Computed values

Within PBEsol ΔSCF on r2SCAN+rVV10 geometries, a Mo atom (in C5MoO5; bonded to 5 C, and to O of the surface) of reacted Mo(CO)6 (split into C5MoO5 (on O) and CO (on W)) on p(2×1)-O/W(110) (0.5 ML, threefold hollow) (coverage 0.88 per nm²) (remark: its lab check passed, but had no case like this; its calibration, in a metal, may not carry over; other products may be lower; less sure for a transition metal in a compound) is found to have a Mo 3d5/2 binding energy (referenced to the Fermi level, calibrated to one measured line) of 228.04 eV.
the reaction of Nb(CH3)3Cl2 with N2H4 to form Nb(NH2NH)(CH3)2Cl2 and CH4 in the gas phase was studied in ωB97X-D3(BJ), where its length of the new niobium–nitrogen bond in the first reaction product equals 1.94 angstrom, its Nb–N Mayer bond order in the first product (new bond) equals 1.39, its Hirshfeld charge of Nb in the first product equals 0.74 e, its H–C internuclear separation for the new bond in the second-listed product equals 1.10 angstrom and its MBO of the newly formed H–C bond in product 2 equals 1.00.
a free-standing (-111) film of 6 cation layers cut from monoclinic (P21/c) ZrO2 (bare, doped with 1 Be for Zr and 1 O vacancy per 44 Å² cell, dopants in the second cation layer) was studied in one-shot HSE06 on r2SCAN+rVV10 orbitals and geometries (remark: not checked against measurements; includes a lasting rearrangement of the host; includes a move of the O vacancy to the surface), where its Be incorporation energy per Be (wurtzite BeO in, monoclinic ZrO2 out) equals 2.374 eV per Be.
Y-doped polar orthorhombic Hf0.25Zr0.75O2 (Pca2₁) with Y on 6.25% of cation sites and charge-compensating vacancies on 1.56% of O sites (stress-free, one quasi-random Zr23Hf7Y2O63 cell) was studied in r2SCAN+rVV10, where its density ρ equals 6.906 g cm⁻³ and its effective polar-mode frequency equals 301 cm-1.
the metathesis reaction TaH3F2 + AlH3 → TaH4F + AlH2F in the gas phase was studied in ωB97M-V//ωB97X-D3(BJ) (remark: not checked against measurements), where its ΔH_rxn at 298 K equals 42.6 kJ/mol, its Δ_rG(100 °C, 1 bar) equals 32.1 kJ/mol, its Δ_rG(200 °C, 1 bar) equals 29.3 kJ/mol, its Δ_rG(300 °C, 1 bar) equals 26.4 kJ/mol and its Δ_rG(400 °C, 1 bar) equals 23.5 kJ/mol.
Within DFT (PBEsol), the band of the antisymmetric Ru-O stretch of O bonded to In and three Ru (2 modes per cell) at the reacting site after the step InMe3 → InMe2* + Me* on Ru(0001) with 0.25 ML of O in hcp hollows, (2×2) (1.0 nm² cell) (remark: not checked against measurements; another conformer than in r2SCAN+rVV10; the product may have lower forms) is found to have an IR intensity per cell with the field normal to the surface of 0.3 km/mol.
Within r2SCAN+rVV10, the reaction Se-Se + HCl → Se-Cl + H-Se of one molecule with one Se-Se bond in amorphous phase of GeSe2 (at one 2.35 Å bond picked as typical, with the attacked Se bonded to 1 Se and 1 Ge, and the leaving Se to 1 Se and 1 Ge at an angle of 96° to the bond) (remark: a learned potential made the glass; the attacked bond doesn't fully break) is found to have a ΔE_ZPE for the reaction (starting from the free gas and the empty glass) of 0.04 eV.
the elementary step CH2C(CH2)NC(CH2)N* → CH2C(CH2)N* + CH2CN* over (Ni,Si)-terminated NiSi(010) indexed with b < a < c was studied in harmonic transition-state theory on optB88-vdW//rev-vdW-DF2 (remark: the same calculation in rev-vdW-DF2 missed its lab check on barriers; the barrier may be too low, as DFT didn't follow the whole path), where its log10 of the backward rate constant in site⁻¹ s⁻¹ at 300 °C and unit coverages equals 4.7.
Interstitial gold in zinc-blende indium(III) phosphide [F-43m] (charge +1, no free-carrier scattering, 1e20 defects/cm³) was studied in HSE06 (partly with r2SCAN force constants) + T-matrix and Boltzmann transport (remark: the same calculation in r2SCAN missed its lab check on dopants that give free carriers; the defect's scattering is probably a little low; rough, as an atom is too loosely held to be harmonic), where its reduction in lattice thermal conductivity at room temperature equals 77 % and its increase in thermal resistivity at room temperature equals 48 m K/kW.
Within LDA on r2SCAN+rVV10 geometries, a freestanding GaN thin film with (0001) orientation and 7 cation layers derived from the wurtzite structure (P63mc) (2×2 cell, with 3 × (OH⁻ added on the positive face and H⁺ added on the negative face), doped with 1 In for Ga per 35 Å² cell, dopants in the outermost cation layer at the polarization's negative face) (remark: not checked against measurements) is found to have a solution energy (taking up wurtzite InN and giving off wurtzite GaN) of 0.367 eV per In.
Within r2SCAN+rVV10//rev-vdW-DF2, SiH2CH3 on Si-precovered (13.7 nm⁻²), Si-terminated NbSi2(10-12) (1.53 nm² cell) (remark: the same calculation in rev-vdW-DF2 missed its lab check on clean surfaces; the layer has a lower arrangement that the search missed) is found to have a ΔE_f (vs. CH4(g), SiH4(g), H2(g)) of -0.60 eV and a shift in adsorption energy vs. the clean surface (positive if weaker) of 0.29 eV.
Within LAK on r2SCAN+rVV10 geometries, 2H-WS2 (P63/mmc) with C on 2.08% of the S sites (7.7×10²⁰ cm⁻³) (bulk layered crystal, periodic array of neutral dopants, at the undoped r2SCAN+rVV10 lattice, no spin-orbit coupling) (remark: not checked against measurements; the valence band edge is ill-defined) is found to have a computed average in-gap impurity band energy relative to the VBM of 0.40 eV, a computed lower edge of the in-gap impurity band relative to the VBM of 0.35 eV, a computed upper edge of the in-gap impurity band relative to the VBM of 0.49 eV, a degree of filling of the impurity band in the forbidden gap of 0.0 %, a percentage carbon character of the dopant-induced band in the gap of 20 % and a degree of localisation of the in-gap impurity band on the atoms neighbouring C of 11 %.
One Ar atom in silicon-rich hydrogenated amorphous silicon nitride (SiN:H) with 13% H (modelled as Si52N56H16) (at one cell's lowest site, centred 2.39 Å from the nearest atom of the undisturbed glass, closest contact Ar to H 2.58 Å) was studied in r2SCAN on r2SCAN+rVV10 geometries (remark: not checked against measurements; the glass is a bond-switching model), where its solution energy E_sol (gas-phase reference, negative = bound) equals 0.15 eV.
An In atom (bonded to 5 O; 2.79 Å from the defect) at interstitial H (charge -1; as a hydroxyl; nearest metals Ga at 2.3 Å, Zn at 2.6 Å, Ga at 2.6 Å, In at 2.8 Å and In at 2.8 Å) in a-In–Ga–Zn–O with cation ratio In:Ga:Zn = 2:1:3 was studied in LAK on r2SCAN geometries (remark: such values missed their lab check, which had only other elements; a learned potential made the glass; metals trap two of the electrons, and in HSE06 such forms are almost never as stable as charge +1; includes a lasting rearrangement of the glass), where its ¹¹⁵In NMR quadrupolar coupling parameter C_Q equals 207 MHz.
Within RPBE//rev-vdW-DF2, Al(CH3)2Cl on the Al/Ni-terminated (110) surface of NiAl at an initial Cl coverage of 7.5 atoms nm⁻² (0.94 nm² cell) (remark: the same calculation in rev-vdW-DF2 missed its lab check on clean surfaces; the layer rearranges into a higher form than its reference, and a lower one may exist; an adsorbed state may be short-lived) is found to have an adsorption energy, with more negative values meaning stronger binding of 1.31 eV and a shift in adsorption energy vs. the clean surface (positive if weaker) of 1.57 eV.
Within optB86b-vdW on r2SCAN geometries, Ga on Al's site in ScAl [Pm-3m] (rich limits set by the pure elements or spontaneous vacancies, ignoring other compounds) (remark: not checked against measurements) is found to have a solution energy of Ga under Sc-rich conditions, relative to bulk Ga of -1.21 eV and a solution energy of Ga under Al-rich conditions, relative to bulk Ga of -0.26 eV.
the decomposition Mo((CH3)3CN)2(N(CH3)2)2(a) → Mo((CH3)3CN)(N(CH3)2)2(a) + (CH3)3CN(a) on pre-covered Mo(321), 5.4 CH3 nm⁻² (1.67 nm² cell) was studied in optB88-vdW//rev-vdW-DF2 (remark: the same calculation in rev-vdW-DF2 missed its lab check on clean surfaces' barriers; the layer rearranges into a higher form than its reference, and a lower one may exist; an adsorbed state may be short-lived; the barrier may be far too high, as the path may not begin at the reactant's lowest pose; the search may have missed a lower arrangement of the layer; no saddle was found on the path), where its forward barrier on the proposed reaction coordinate, measured from the adsorbed reactant equals 0.67 eV.
Within transition-state theory on rev-vdW-DF2 on r2SCAN+rVV10 geometries, one triplet O2 molecule in amorphous GeO2 (remark: not checked against measurements; a learned potential made the glass; the search can miss sites where the gas takes an electron or reacts; uncertain by an order of magnitude or more; a real film may be far more permeable; in some cells the barrier is only a lower bound for its path) is found to have a log10 P (P in mol m⁻¹ s⁻¹ Pa⁻¹, dilute gas, 25 °C, median of 5 cells) of -25.6, a log10 P (P in mol m⁻¹ s⁻¹ Pa⁻¹, dilute gas, 200 °C, median of 5 cells) of -21.8 and a log10 P (P in mol m⁻¹ s⁻¹ Pa⁻¹, dilute gas, 400 °C, median of 5 cells) of -19.7.
A surface Zn atom (bonded to 4 O, and to O of the adsorbate; 1.3 Å below the adsorbate-free surface's top heavy atom) beside reacted hexafluoroacetylacetone (enol) (split into C5HF6O2 (on Zn) and H (on O)) on wurtzite ZnO(10-10) hydroxylated to 3.0 terminal and 3.0 bridging OH plus 3.0 adsorbed H2O per nm² (coverage 0.75 per nm²) was studied in r2SCAN+rVV10 (remark: other products may be lower), where its shortest Zn–O bond length equals 2.04 angstrom, its longest Zn-O bond distance equals 2.12 angstrom and its surface–adsorbate Zn–O bond length equals 2.19 angstrom.
Within r2SCAN+rVV10, the band of the twist of CH2 bonded to C and Si (mixed with the rock of CH3 bonded to C; the lower in wavenumber of 2 such; one mode per cell) at the reacting site after the step N-H* + Si(nPr)Cl3 → N-Si(nPr)Cl2* + HCl on β-Si3N4(0001) with 6.0 NH2 and 6.0 NH per nm² (1.5 nm² cell) (remark: not checked against measurements; the product may have lower forms) is found to have an IR intensity per cell with the field normal to the surface of 5.1 km/mol.
Within HSE06 (relaxed in HSE06) + transition-state theory with r2SCAN prefactors, interstitial H in amorphous SnO2 (mean over sites) (remark: a learned potential made the glass; not checked against measurements) is found to have a log₁₀ Γ (Γ in s⁻¹), minimum-barrier O-to-O proton hop, charge +1, T = 100 °C of 5.3, a log₁₀ Γ (Γ in s⁻¹), minimum-barrier O-to-O proton hop, charge +1, T = 250 °C of 7.4 and a log₁₀ Γ (Γ in s⁻¹), minimum-barrier O-to-O proton hop, charge +1, T = 400 °C of 8.6.
a Ga vacancy near the interface of pseudomorphic Al0.25Ga0.75N on GaN(0001) (3.5 Å into the Al0.25Ga0.75N from interface 2, the N face, (000-1), of GaN against Al0.25Ga0.75N, at a site bonded to 4 N) was studied in HSE06 hybrid DFT (remark: one site in one model), where its total spin magnetic moment (q = 0) equals 3 Bohr magnetons, its shortest N···N separation across the vacancy, charge state 0 equals 3.47 angstrom and its Hirshfeld spin population of the most spin-polarized atom, N, charge state 0 equals 0.63 Bohr magnetons.
An ordered monolayer of the amine C4H11N (R-NH2 → RNH2*, R = butyl) on unmodified titanium (0001) (5.39 molecules per nm², 2 per cell) was studied in BEEF-vdW on rev-vdW-DF2 geometries (remark: this kind of calculation missed its lab check; r2SCAN+rVV10's magnetism here may be an artefact; such changes were mostly too negative; without spin, though the layer may be magnetic; its size may be too small, as electrons may leak into the layer), where its work function difference (coated minus uncoated) equals -2.68 eV.
Within HSE06 ΔSCF, an As atom (bonded to 1 Si at 2.34 Å, 1 Ga at 2.54 Å and 1 In at 2.73 Å; bonded to the added Si; 0.6 Å into the In0.5Ga0.5As from the interface) at a Ga dangling bond (backed by three As) with Si in place of the Ga (charge +2; 1.4 Å into the In0.5Ga0.5As from the interface) in a stack of Al2O3/In0.5Ga0.5As(110) (remark: atoms' shifts narrowly missed their lab check; one small model of the interface; the alloy is an ordered stand-in) is found to have a ΔBE (As 3d, same atom, with defect minus without) of 1.17 eV.